Computed values

Formula	System	Method	Remark	Stable charge state (EF at VBM of orthorhombic HfO₂) [e]	Equilibrium defect charge state for EF at the orthorhombic HfO₂ CBM [e]
O-vacancy defect near the HfO₂(100) (orthorhombic)/Al₂O₃ (amorphous) interface	site with 2 Al and 2 Hf neighbors in amorphous Al₂O₃, 0.1 Å away from interface 2	TASK	one site in one model; shallow levels aren't counted; a lower structure may be missing	2	-2